Crystal & Space group & Functional & Remark & Electron effective mass [m_0] \\
\hline
monoclinic ordered Ba$_{0.375}$Sr$_{0.625}$Ge$_{2}$ & Pm & r2SCAN meta-GGA & - & 0.28 \\
rhombohedral K$_{2}$HfI$_{6}$ & R$\bar{3}$ & DFT (PBEsol) & doubtful & 1.21 \\
tetragonal AgAuCdSiS$_{4}$ & I$\bar{4}$ & r2SCAN meta-GGA & - & 0.18 \\
Mg2CdZnSeS3 & Cm & r²SCAN+D3(BJ) & - & 0.22 \\
trigonal Mg$_{3}$Cd$_{2}$ZnS$_{6}$ & P3m1 & r²SCAN+D3(BJ)-ATM & - & 0.25 \\
triclinic ordered Zn$_{0.75}$Cd$_{0.25}$AsP & P1 & DFT-LDA & - & 0.22 \\
trigonal RbLiTeF$_{6}$ & P312 & r2SCAN meta-GGA & - & 1.26 \\
SrPdBi2O6 & R3 & DFT (PBEsol) & - & 1.13 \\